Crystal, Space group, System, Functional, Result
ordered Sc0.2In0.8N, -, "(100) surface slab, about 7 Å thick ({310} on the underlying cubic axes), with Y for the outermost In", HSE06, EA 2.61 eV
MgY2Al, No. 123, "neutral V(Al), 32-atom cell", r2SCAN, average outward breathing displacement of the defect's nearest neighbours -0.010 Å; maximum displacement of a host atom from its unrelaxed position 0.055 Å